DFT results

vdW-DF3-opt1 run on Ca2ZnGa [Fm-3m], on the lattice of Ca2AuGa finished: density of states within about 0.2 eV of the Fermi level = 0.568 states/eV per atom, mean Fermi velocity = 6.570 10⁵ m/s
GGA-PBEsol run on Ca1 F6 W1 [Fm3̄m] (remark: doubtful: the average over energy may be far from the value at the Fermi level itself, and can even change the other way) finished: density of states within about 0.2 eV of the Fermi level = 1.808 states/eV per atom
r2SCAN+D3(BJ) run on Nb1 S2 [R3̄m], under 0.5 GPa pressure finished: density of states within about 0.2 eV of the Fermi level = 0.607 states/eV per atom, mean Fermi velocity = 4.445 10⁵ m/s
GGA-PBEsol run on C1 Ga1 Mn4 [I422] (remark: not the ground state; doubtful) finished: density of states within about 0.2 eV of the Fermi level = 1.007 states/eV per atom
r2SCAN+SOC run on Pb1 Si1 Sn1 Sr2 [Pm], lattice fixed to that of Sr₂SnSiGe finished: density of states within about 0.2 eV of the Fermi level = 0.290 states/eV per atom
LDA run on Ag1 Au1 In2 Ni1 [P3m1] finished: density of states within about 0.2 eV of the Fermi level = 0.459 states/eV per atom
BEEF-vdW run on La2 Lu1 Ni2 [Cmmm] finished: density of states within about 0.2 eV of the Fermi level = 0.844 states/eV per atom, Drude plasma energy (mean over directions) = 2.917 eV, resistivity times mean free path, ρλ (mean over directions) = 19.82 10⁻¹⁶ Ω m²
SOGGA run on Al4 P3 Sb1 [R3m], -1.2% uniaxial deformation along [0001] finished: density of states within about 0.2 eV of the Fermi level = 0.066 states/eV per atom, energy relative to the unstrained cell = 1.271 meV/atom, uniaxial stress, positive in tension = -1.498 GPa
HSE run on B2 Ir3 Y1 [P6/mmm] finished: density of states within about 0.2 eV of the Fermi level = 0.217 states/eV per atom
GGA-PBEsol run on Ba4 F1 N3 [Pm3̄m] finished: density of states within about 0.2 eV of the Fermi level = 1.291 states/eV per atom
HSE run on Co1 Fe1 Sb1 [P4/nmm] finished: density of states within about 0.2 eV of the Fermi level = 0.245 states/eV per atom, spin polarisation near the Fermi level = 6.52 %, largest spin moment on one atom = 3.218 μB
r2SCAN+rVV10 run on Hf1 Te4 Ti1 [P2/m], under 4.5 GPa pressure finished: density of states within about 0.2 eV of the Fermi level = 0.322 states/eV per atom
SG4 run on Al1 Si1 Y1 [P6̄2m] finished: density of states within about 0.2 eV of the Fermi level = 0.315 states/eV per atom
LDA run on Rh3 Sb1 Zn2 [P3̄m1], +1% uniaxial deformation along [112̄0] finished: density of states within about 0.2 eV of the Fermi level = 0.570 states/eV per atom
r²SCAN run on Au2 Sb1 Tl1 [Pm] finished: density of states within about 0.2 eV of the Fermi level = 0.350 states/eV per atom
GGA-PBEsol run on Cu2 Ta1 [P6₃/mmc] finished: density of states within about 0.2 eV of the Fermi level = 0.688 states/eV per atom, elastic constant C11 = 249.6 GPa, elastic constant C12 = 254.6 GPa, elastic constant C13 = 89.82 GPa, elastic constant C33 = 400.2 GPa, elastic constant C44 = 44.82 GPa